DFT results

HSE06, as a correction to r2SCAN+rVV10 run on PbZn(BO3)2 (space group P2/c), (11-4) surface (remark: about 0.4 eV less on a face of like energy) finished: ionisation energy calculated with HSE06 = 8.37 eV, HSE06 electron affinity of the most stable surface = 5.68 eV